| compound | symmetry | case | functional | remark | result |
|---|---|---|---|---|---|
| ZB AsIn | - | -3% equibiaxial strain in (001) | DFT (PBEsol) | doubtful: the smearing may have much effect on the result | wavenumber of the lowest-lying optical phonon at the Brillouin zone centre (negative if imaginary) 214.1 cm^-1 |
| tetragonal Cl2La2MnN2 | I4/mmm | - | MACE-MPA-0 (machine-learned potential) | doubtful: it relaxed to a cell whose proportions differ from the given one's by over 8% | G_VRH 26.77 GPa; aggregate Young's modulus Y (VRH) 65.23 GPa; elastic constant C11 163.0 GPa; elastic constant C12 63.89 GPa; elastic constant C13 21.66 GPa; elastic constant C33 15.75 GPa |
| monoclinic HfO8TiV2 | Pm | +2.4% equibiaxial strain in (010) | HSE03 | - | largest single-site spin moment (m_max) 0.984 μ_B |
| Tl3Ge | P63/mmc | - | DFT (PBE) | doubtful: it relaxed to a cell whose proportions differ from the given one's by over 8% | atomic volume 29 Å^3/atom |
| Pb2BiNbO6 | Amm2 | -2% uniaxial strain along [001] | DFT (PBE) | - | computed E_g^dir 1.954 eV |
| rhombohedral F4NaSc | R-3m | - | HSEsol | - | computed energy gap 8.5 eV |
| Sb2Se3 | - | 2D sheet | PW91 | - | ionization energy 5.5 eV |
| tetragonal CuN2RbTi | P-4m2 | - | r2SCAN meta-GGA | - | lattice parameter a 3.587 Å; c lattice constant 6.504 Å; mass per unit volume 4.464 g/cm^3; average distance from each atom to its closest neighbor 2.203 Å; shortest bond length from Rb to its first coordination sphere 2.932 Å; first-shell Rb bond distance (max.) 3.587 Å |